{"formula": "thermal ALD of W on W(110) from WOF4, then Al(CH3)3", "case": "doses: 10 Pa for 2 s then 100 Pa for 10 s, with 5 s purges", "xc": "a mean-field microkinetic model on r2SCAN+rVV10//rev-vdW-DF2 (worse than guessing on published processes)", "remark": "this model missed its lab check; saturation is unsure, as dense layers rebuild the surface; no growth of W, with solid Al2O3 favoured; that may be false, as this functional puts deposition too far uphill; not yet steady", "net W growth per cycle (400 °C) [atoms/nm²]": 0.012}